First-principles data

Task: estimate the r2SCAN+rVV10 result for the etch step *Ir + *Br → IrBr(g) (the Ir is an adatom, and takes Br from the terrace) on (111) surface of iridium carrying 1.0 Br per nm² on the terrace (in-plane supercell area: 1.02 nm2).
Answer: ZPE(TS) − ZPE(IS) -0.01 eV

Task: estimate the r2SCAN+rVV10 result for the ligand transfer F* + Al(C2H5)3 → C2H5* + AlF(C2H5)2, which hands C2H5 to a top Ga atom (originally bonded to 3 F and 2 O) on fluorinated β-Ga2O3(010), with 11.6 F per nm² (1.37 nm² cell) (remark: a ligand has nearly transferred in the adsorbed state; the saddle may be that of another motion; the surface is metastable, as it has a lower form).
Answer: ZPE(TS) − ZPE(adsorbed state) 0.01 eV

Q: What does r2SCAN+rVV10 give for the etch step (*Si)2(*SiF)SiF + HF(g) → (*Si)2SiF2 + *SiHF (HF breaking the Si-Si dimer bond; doped with As; As in place of a subsurface Si, two bonds from the site) on Si(100)-2×1 with the dangling bond of every dimer atom saturated by one F (lateral cell size: 1.18 nm²) (remark: a state is metallic, and so sensitive to the k-mesh)?
A: The ΔE_ZPE, adsorbed reactant to TS is -0.07 eV, the change in zero-point energy from the separated reactants to the transition state is -0.02 eV and the ΔE_ZPE of adsorption into the pre-reaction state is 0.05 eV.

Q: What does r2SCAN+rVV10 give for the reaction O-GaEt2* + NH3 → O-GaEt(NH2)* + C2H6 (co-reactant's ligand exchange; following O-H* + GaEt3 → O-GaEt2* + C2H6; the grafted Ga is bonded to one O and one OH of the surface) on α-cristobalite SiO2(101) with 4.9 single Si-OH groups per nm² (1.63 nm² simulation cell)?
A: The change in activation energy on including ZPE, with the adsorbed state as the initial state is -0.10 eV, the ZPE correction to the apparent activation barrier, measured from the separated reactants is 0.00 eV, the ZPE(adsorbed state before reaction) − ZPE(separated reactants) is 0.10 eV and the change in the reaction energy on including ZPE, for separated reactants going to separated products is 0.02 eV.